Computed values

At the PBEsol on HSE06 geometries level, Rh(Ti) in tetragonal strontium titanium trioxide (I4/mcm, tetragonal) (q = 0, S = 1/2, approximately C1 symmetry) (remark: some of the distortion may be the host's own) shows a net spin on all the O atoms of 0.46 electrons, a net spin on all the Rh atoms of 0.53 electrons, a net spin on all the Sr atoms of 0.01 electrons and a net spin on all the Ti atoms of 0.00 electrons.
At the HISS level, an O vacancy in the interface region of GeO2 on Ge(001), model 2 (1.5 Å into the Ge from interface 1, total charge +1, reaction: Ge-H-Ge → Ge-Ge + H on a nearby anion) (remark: one path at one site in one model; not checked against measurements) shows a forward barrier of 1.04 eV.